Computed values

At the PET-OMat-S (machine-learned potential) level, Hf2CN (space group P4/mmm) shows a bulk modulus B of 248 GPa.

At the MACE-MPA-0 (machine-learned potential) level, rhombohedral InCu₃S₃ (space group R-3) shows a bulk modulus B of 55 GPa.

At the MACE-MPA-0 (machine-learned potential) level, C (space group Fd-3m) shows a bulk modulus B of 359 GPa. In the lab, C (Fd-3m) shows a bulk modulus of 443 GPa (diamond, polycrystal, CVD diamond).

At the GGA-PBE level, Sr2HfZrO6 (space group P4/mmm) shows a bulk modulus B of 156 GPa.

At the PET-OMat-S (machine-learned potential) level, SiSn (space group R-3m) shows a bulk modulus B of 48 GPa.

According to GGA-PBEsol, orthorhombic CsSnI₂Br (space group Imma) (Imma order) has a bulk modulus B of 19 GPa.

At the PET-MAD-S 1.6 (machine-learned potential) level, triclinic InGa₂Sb₃As₂P₄ (space group P1) shows a bulk modulus B of 46 GPa.

At the SevenNet-0 (machine-learned potential) level, hcp Sn (space group P63/mmc) shows a bulk modulus B of 48 GPa. Experimentally, Sn (β, I41/amd) has a bulk modulus of 58.2 GPa (293 K).

According to GGA-PBE, cubic LuIn₃ (space group Pm-3m) has a bulk modulus B of 55 GPa.

At the GGA-PBE level, trigonal Sn₂GeSeTe₂ (space group P-3m1) shows a bulk modulus B of 45 GPa.

According to DFT-LDA, GaAlPSb (space group Pmm2) has a bulk modulus B of 71 GPa.

At the GGA-PBEsol level, rutile SnO₂ shows a bulk modulus B of 191 GPa. In the lab, it shows a bulk modulus of 203 GPa (polycrystal, 293 K, adiabatic).